RPBE run on Fe in Im-3m, interstitial C, ferromagnetic, under 1 bar each of CH4 and H2, if no compound forms (remark: this method missed its lab check on heats of solution; beyond the dilute limit, so only a formal value) finished: log₁₀ ceq (dissolved C atoms per host atom, T = 800 °C) = -1.5